Computed values

We ran r2SCAN meta-GGA on Hf9V11Si10 (P4) and found that its average volume per atom is 15.6 Å³/atom.
When thallium(I) metaborate (R-3, no. 148) is calculated with r2SCAN meta-GGA, the calculated band gap is 3.58 eV.
When the (100) surface of CaMgSnSiP4 (Pc) is calculated with r2SCAN meta-GGA, the γ_surf is 0.69 J m-2.
We ran derived from a search for surface states (r2SCAN) on Al4Ge3O12 (I222, no. 23) (remark: may differ on a face or cut of like energy) and found that its semi-local surface gap normalised to the bulk value, E_g,surf/E_g,bulk is 86 %.
We ran r2SCAN meta-GGA on Hg2SnSiP4 (I-4, no. 82) and found that its density is 6.00 g/cm³, its E_hull (compound itself excluded from the hull) is 16 meV atom⁻¹ and its crystal binding energy relative to isolated atoms is 2.86 eV per atom.
When CaPb2MgO6 (R3, no. 146) is calculated with HSE06 hybrid DFT, the calculated minimum direct energy gap is 1.94 eV.
We ran HSE06 hybrid DFT on LiMgRhSi (F-43m) and found that its calculated band gap is 0.00 eV.
We ran GGA-PBEsol on Nb3GaAl8 (Immm) and found that its bulk modulus K is 134 GPa.
When HfTi2Ru3 (P-3m1, no. 164) is calculated with r2SCAN meta-GGA, the net magnetic moment μ is 0.00 μB/atom.
We ran r2SCAN meta-GGA on Fe3Rh2Ga (P-3m1, no. 164) and found that its average volume per atom is 12.9 Å³/atom.
We ran r2SCAN meta-GGA on CsPt2Ge2 (Imma, no. 74) and found that its density is 8.48 g/cm³, its E_hull (compound itself excluded from the hull) is -46 meV atom⁻¹, its crystal binding energy relative to isolated atoms is 4.48 eV per atom and its density of states at the Fermi level is 0.23 per eV per atom.
We ran r2SCAN meta-GGA on LuRhAl (Pnma, no. 62) and found that its net magnetic moment μ is 0.00 μB/atom.
We ran HSE06 hybrid DFT on Mg2Zn7InSbTeO16 (C2221, no. 20) and found that its average volume per atom is 11.4 Å³/atom.
We ran r2SCAN+U on KMn2(PO4)3 (P213, no. 198) and found that its average volume per atom is 12.2 Å³/atom.
We ran r2SCAN meta-GGA on CsSc10Te12 (P2/m, no. 10) (species: Cs, start: crystal) (remark: the crystal is unstable) and found that its mean energy to give off all its Cs as a solid is 0.61 eV per Cs atom.
We ran r2SCAN meta-GGA on the (0001) surface of TlAl3Mo3O11 (P63mc) (remark: may be polar) and found that its γ_surf is 0.99 J m-2.